Crystal & System & Theory & Remark & C_Q (e²qQ/h) of ¹⁷O [MHz] \\
\hline
amorphous In$_{2}$O$_{3}$ & O atom (bonded to 4 In; to 3 In without the defect; 3.33 Å from the defect) at an O vacancy (charge +2; the missing O was bonded to 3 In; nearest metals In at 2.2 Å, In at 2.3 Å, In at 2.4 Å, In at 3.1 Å and In at 3.2 Å) & LAK on r2SCAN geometries & such values missed their lab check; a learned potential made the glass & 2.13 \\
a-In–Ga–Zn–O with cation ratio In:Ga:Zn = 3:2:1 & O atom (bonded to 2 In and 1 Ga at 1.86 to 2.09 Å), melt-quench model no. 6, without defects & HSE06 on r2SCAN geometries & such values missed their lab check; a learned potential made the glass & 5.21 \\